Calculated properties

Within r2SCAN+rVV10, the reaction Si-H + NH3 → Si-NH2 + H2 of one molecule with one Si-H bond in hydrogenated amorphous silicon carbide (SiC:H) with 42% H (modelled as Si40C44H60) (at one 1.49 Å bond picked as typical, with the attacked Si bonded to 2 H and 2 C, and the leaving H to 1 Si, in the product) (remark: the glass is a bond-switching model) is found to have a r(Si_attacked–N_molecule) of 1.72 angstrom.
The reaction Si-H + NH3 → Si-NH2 + H2 of one molecule with one Si-H bond in hydrogenated silicon nitride glass (SiN:H, H atomic fraction 20%) represented by Si44N62H26 (at one 1.48 Å bond picked for a low transition state, with the attacked Si bonded to H at 1.48, N at 1.72, N at 1.73 and N at 1.75 Å, and the leaving H to 1 Si, in the product) was studied in r2SCAN+rVV10 (remark: the glass is a bond-switching model), where its r(Si_attacked–N_molecule) equals 1.71 angstrom.
The reaction Si-CH3 + NH3 → Si-NH2 + CH4 of one molecule with one Si-CH3 bond in p-OSG (SiCOH) with 2 CH3 per 3 Si (cell composition Si27C18O45H54) (at one 1.84 Å bond picked for a low transition state, with the attacked Si bonded to 3 O and 1 C, and the leaving C to 3 H and 1 Si at angles of 109°, 112° and 112° to the bond, in the product) was studied in r2SCAN+rVV10 (remark: the glass is a bond-switching model), where its r(Si_attacked–N_molecule) equals 1.69 angstrom.